Simulation summary

* wurtzite ZnSe (P63mc), +3% biaxial strain in the (0001) plane, other dimensions held: DFT (PBEsol) computed Eg^dir 1.043 eV [measured: unstrained ZnSe (wurtzite, P63mc): band gap 2.8 eV]
* MoHfTe4, free-standing 2D crystal, -0.8% in-plane biaxial strain: DFT (PBEsol) strain energy per atom 1.425 meV atom⁻¹, average in-plane stress (tensile positive) -0.682 N/m